First-principles data

compound & symmetry & system & theory & remark & result \\
\hline
ligand-exchange intermediate for CuI(g) + AlCl3(g) → CuCl(g) + AlCl2I(g) & - & S = 0, new bonds formed and old bonds not yet broken & ωB97X-D3(BJ) & - & copper–iodine distance for the bond that the reaction cleaves 2.45 angstrom; Mayer bond order for the copper–iodine bond that undergoes cleavage in the reaction 0.75; aluminum–chlorine distance for the bond that the reaction cleaves 2.25 angstrom; Mayer bond order for the aluminum–chlorine bond that undergoes cleavage in the reaction 0.73; d(Cu–Cl) for the bond formed by the reaction 2.23 angstrom; Mayer bond order of the new Cu–Cl bond made by the reaction 0.57 \\
aqueous cleavage of the Si-Sb bond of SiH2(OH)-SbH2 (a cluster model of antimony-doped silicon) by F⁻ & - & plus 3 explicit H2O, etchant conc. 1 M, proceeding associatively & ωB97M-V/C-PCM//B3LYP-D4 & this method missed its lab check & Gibbs free energy of association of the separated reactants into the reactant complex at 25 °C 21.9 kJ/mol; ΔG$_{TS1}$ relative to the sum of the isolated reactants (Si–F bond making, T = 25 °C) 36.2 kJ/mol; free energy of intermediate 1 (adduct) at 25 °C with respect to the separated reactants -3.9 kJ/mol; ΔG of TS2 vs. separated reactants (Si–Sb cleavage, 25 °C) 7.2 kJ/mol; relative free energy of the bond-cleaved second intermediate bearing a new group on its center (25 °C, sum of isolated reactants set to zero) -13.9 kJ/mol; relative Gibbs energy of the third transition state (hydrogen transfer, 25 °C, separated reactants = 0) 7.3 kJ/mol \\
bromine adatom on the clean RuAl (110) surface & - & 1.00/nm² coverage & vdW-DF2 & the same calculation in r2SCAN+rVV10 missed its lab check & adsorbate binding energy E$_{b}$ (more negative = stronger binding) -2.84 eV; adsorption energy relative to ½ Br$_{2}$ -1.79 eV \\
interstitial O$_{2}$ molecule in amorphous In-Ga-Zn oxide (In:Ga:Zn = 3:1:2) & - & electron chemical potential at the CBM, O$_{2}$ gas reservoir & DFT-r2SCAN & a learned potential made the glass; not checked against measurements, and a related check on crystals missed; without dispersion & site-to-site standard deviation of the formation energy E$_{f}$ in the 0 charge state (sites beside voids) 0.56 eV; site-to-site standard deviation of the formation energy E$_{f}$ in the -1 charge state (sites beside voids) 0.32 eV; site-to-site standard deviation of the formation energy E$_{f}$ in the -2 charge state (sites beside voids) 0.33 eV \\
F-adsorbed Al(111) (θ = 21.8 F/nm², initially adsorbate-free surface) & - & simulation cell with a 0.83 nm² cross-section parallel to the surface & r²SCAN+rVV10 & a rebuilt layer, which a real surface needn't reach; this method missed its lab check on level shifts & E$_{vac}$ − E$_{F}$ 4.37 eV; ΔΦ relative to the unmodified surface 0.18 eV \\
InGaZnO$_{4}$ (amorphous, low density, 4.75 g/cm³) & - & O atom (of a hydroxyl; neighbours Ga at 1.88 Å (which has 4 O), In at 2.14 Å (5 O); H at 1.002 Å; 1.0 Å from the defect) at interstitial H (charge -1; as a hydroxyl; nearest metals Ga at 2.4 Å, Zn at 2.7 Å, In at 2.7 Å, In at 2.9 Å and Ga at 2.9 Å) & HSE06 on r²SCAN geometries & such values missed their lab check; a learned potential made the glass; it may ionize in a larger cell; metals trap two of the electrons, and in HSE06 such forms are almost never as stable as charge +1 & nuclear quadrupole coupling constant C_Q of ¹⁷O 6.72 MHz; η (EFG) 0.28 \\
cubic Ta & Im$\bar{3}$m & unsupported Ø 0.46 nm nanowire with [100] axial orientation, made, longitudinal transport at 300 K, 3 atoms per period & RPBE on rescaled r²SCAN geometries & not checked against measurements; functionals differ widely on its moments & ballistic conductance for a Fermi level shift of -0.2 eV 3.86 G₀; ballistic conductance for a Fermi level shift of -0.1 eV 3.48 G₀; ballistic conductance for a Fermi level shift of +0.1 eV 2.13 G₀; ballistic conductance for a Fermi level shift of +0.2 eV 1.06 G₀ \\
single interstitial Cu atom in a-ZnSnO$_{3}$ & - & Fermi level at the middle of the band gap & DFT-r2SCAN & not checked against measurements; a learned potential made the glass & stable charge state q 2 e \\